Calculations on the point defect Cu_Ge in rutile GeO2 (charge +1, spin 2, about C2v symmetry, nucleus: O with 3 Ge at 1.86 to 1.93 Å, 4.45 Å from the atom with the most spin, mean of 4 alike) with DD-PBE0 on HSE06 geometries yield an isotropic hyperfine parameter a for ¹⁷O of -0.79 MHz, an anisotropic ¹⁷O hyperfine coupling constant b (A∥ = a + 2b) of -1.37 MHz, a quadrupolar coupling constant χ of oxygen-17 of 7.62 MHz and a net spin within the atom's Voronoi cell of 0.025 electrons.
With r2SCAN on HSE06 geometries, we obtain for the Hf_Ga-Mg_Ga complex in monoclinic Ga2O3 (charge +1, spin 1/2, on the Ga site with 6 O at a mean 2.00 Å and the Ga site with 6 O at a mean 2.00 Å, about C1 symmetry, nucleus: O with 2 Ga at 1.92 to 2.09 Å and 1 Mg at 2.12 Å, with the most spin) (remark: in a test radical the isotropic part was over 25% off the all-electron value) an isotropic hyperfine parameter a for ¹⁷O of -89.6 MHz and an anisotropic ¹⁷O hyperfine coupling constant b (A∥ = a + 2b) of -109 MHz.
With DD-PBE0 on HSE06 geometries, we obtain for the point defect Na_Al in alpha-Al2O3 (charge +1, spin 3/2, about C3 symmetry, nucleus: O with 3 Al at 1.86 to 1.96 Å and 1 Na at 2.12 Å, with the most spin, mean of 3 alike) (remark: the ground state is unsure) an isotropic hyperfine parameter a for ¹⁷O of -18.6 MHz, an anisotropic ¹⁷O hyperfine coupling constant b (A∥ = a + 2b) of -35.2 MHz, a quadrupolar coupling constant χ of oxygen-17 of -11.1 MHz and a net spin within the atom's Voronoi cell of 0.648 electrons.
Calculations on interstitial O next to interstitial O in cubic Y2O3 (Ia-3) (charge -1, spin 1/2, about C1 symmetry, nucleus: O with 1 O at 2.22 Å and 4 Y at 2.26 to 2.39 Å, part of the defect and with the most spin) with HSE06 (remark: this charge is never the stable one) yield an isotropic hyperfine parameter a for ¹⁷O of -63.4 MHz, an anisotropic ¹⁷O hyperfine coupling constant b (A∥ = a + 2b) of -89.5 MHz, a quadrupolar coupling constant χ of oxygen-17 of -10.9 MHz, an asymmetry parameter η of 0.09, a net spin within the atom's Voronoi cell of 0.571 electrons and a Ns↑ − Ns↓ in the atom's PAW sphere of 0.012 electrons.
Calculations on the point defect Hg_Hf in monoclinic HfO2 (P21/c) (charge -1, spin 1/2, about C1 symmetry, nucleus: O with 3 Hf at 2.14 to 2.21 Å and 1 Hg at 2.21 Å, 4.36 Å from the atom with the most spin) with DD-PBE0 on HSE06 geometries yield an isotropic hyperfine parameter a for ¹⁷O of -27.6 MHz, an anisotropic ¹⁷O hyperfine coupling constant b (A∥ = a + 2b) of -15.6 MHz, a quadrupolar coupling constant χ of oxygen-17 of -3.14 MHz and a net spin within the atom's Voronoi cell of 0.091 electrons.
With r2SCAN on HSE06 geometries, we obtain for Al on Zr's site next to C on O's site in monoclinic ZrO2 (P21/c) (charge 0, spin 1/2, on the O site with 3 Zr at a mean 2.09 Å, about C1 symmetry, nucleus: O with 3 Zr at 2.10 to 2.19 Å, 2.76 Å from the atom with the most spin) (remark: this charge is never the stable one; in a test radical the isotropic part was over 25% off the all-electron value) an isotropic hyperfine parameter a for ¹⁷O of -15.6 MHz and an anisotropic ¹⁷O hyperfine coupling constant b (A∥ = a + 2b) of -5.77 MHz.
Calculations on the Y_Hf-v_O complex in ordered Hf0.5Zr0.5O2 (Pc) (polar orthorhombic phase, Hf and Zr in alternate (001) planes, charge 0, spin 1/2, on the O site with 2 Hf and 1 Zr at a mean 2.11 Å, about C1 symmetry, nucleus: O with 1 Hf at 2.00 Å, 1 Zr at 2.12 Å and 1 Y at 2.24 Å, 3.17 Å from the atom with the most spin) with PBEsol on HSE06 geometries yield an isotropic hyperfine parameter a for ¹⁷O of -6.71 MHz, an anisotropic ¹⁷O hyperfine coupling constant b (A∥ = a + 2b) of -1.73 MHz, a quadrupolar coupling constant χ of oxygen-17 of -1.09 MHz and a net spin within the atom's Voronoi cell of 0.029 electrons.
Calculations on Li on Mg's site next to a vacancy of Mg in MgO (Fm-3m) (charge 0, spin 1/2, about C2v symmetry, nucleus: O with 1 O at 1.33 Å, 1 Li at 2.07 Å and 2 Mg at 2.32 Å, with the most spin, mean of 2 alike) with PBEsol on HSE06 geometries yield an isotropic hyperfine parameter a for ¹⁷O of -22.5 MHz, an anisotropic ¹⁷O hyperfine coupling constant b (A∥ = a + 2b) of -71.6 MHz and a net spin within the atom's Voronoi cell of 0.417 electrons.
With r2SCAN on HSE06 geometries, we obtain for Sb on La's site in hexagonal La2O3 (P-3m1) (charge -1, spin 1/2, about Cs symmetry, nucleus: O with 3 La at 2.28 to 2.33 Å, 3.02 Å from the atom with the most spin) (remark: this charge is never the stable one; in a test radical the isotropic part was over 25% off the all-electron value) an isotropic hyperfine parameter a for ¹⁷O of -16.7 MHz and an anisotropic ¹⁷O hyperfine coupling constant b (A∥ = a + 2b) of -2.77 MHz.
With PBEsol on HSE06 geometries, we obtain for the Na_Zn-v_O complex in OZn (charge 0, spin 1/2, about Cs symmetry, nucleus: O with 4 Zn at 1.93 to 1.99 Å, 1.93 Å from the atom with the most spin, mean of 2 alike) (remark: this charge is never the stable one) an isotropic hyperfine parameter a for ¹⁷O of -21.0 MHz, an anisotropic ¹⁷O hyperfine coupling constant b (A∥ = a + 2b) of -4.76 MHz, a quadrupolar coupling constant χ of oxygen-17 of -0.73 MHz and a net spin within the atom's Voronoi cell of 0.034 electrons.
Calculations on the P_Si-Sn_Si complex in alpha-quartz O2Si (charge 0, spin 1/2, about C1 symmetry, nucleus: O with 2 Si at 1.61 to 1.62 Å, 3.33 Å from the atom with the most spin) with DD-PBE0 on HSE06 geometries yield an isotropic hyperfine parameter a for ¹⁷O of -18.1 MHz, an anisotropic ¹⁷O hyperfine coupling constant b (A∥ = a + 2b) of -1.99 MHz, a quadrupolar coupling constant χ of oxygen-17 of -5.54 MHz and a net spin within the atom's Voronoi cell of 0.036 electrons.
With DD-PBE0 on HSE06 geometries, we obtain for the Al_Si-Ti_Hf complex in zircon-type HfO4Si (charge +2, spin 3/2, about C1 symmetry, nucleus: O with 1 Al at 1.81 Å and 2 Hf at 2.20 to 2.37 Å, with the most spin) an isotropic hyperfine parameter a for ¹⁷O of -16.2 MHz, an anisotropic ¹⁷O hyperfine coupling constant b (A∥ = a + 2b) of -42.8 MHz, a quadrupolar coupling constant χ of oxygen-17 of -14.9 MHz and a net spin within the atom's Voronoi cell of 0.865 electrons.